trigonal Ag2PbS2 (space group No. 164) by DFT (LDA) (remark: doubtful: the gap is so narrow that the bands may be crossed or inverted) → computed band gap E_g 0.13 eV
RuVN2 (space group P-6m2) by DFT-PBEsol → computed band gap E_g 0.00 eV